DFT results

At the r2SCAN+rVV10 level, a surface W atom (bonded to 10 W, and to 2 C of the adsorbate; 0.1 Å above the adsorbate-free surface's top heavy atom) beside intact adsorbed Mo(C6H6)2 on adsorbate-free W(110) (θ = 0.88 nm⁻²) (remark: partly dissociated, with a bond stretched by over 18%) shows a minimum W–W bond length of 2.69 Å, a W-W bond length (max) of 3.19 Å, a distance from W to the nearest C atom of the adsorbate of 2.22 Å and a distance from W to its farthest bonded C neighbour in the adsorbate of 2.44 Å.